Computed values

1. MnAl$_{6}$ in Cmcm, Sb on the Al site (SbAl) (site 1 of 3), 1 out of 24: DFT (PBEsol) mean density of states in a window of roughly ±0.4 eV centred on E$_{F}$ 0.312 states/eV per atom
2. Ba2Cu6P3 in P-62m, (10-10) surface, 20.0 Å film: hybrid DFT (HSE06) (remark: doubtful: the cells may differ in a second way, such as a distortion that only some of them made, so their differences needn't come from the stated change) work function 2.64 eV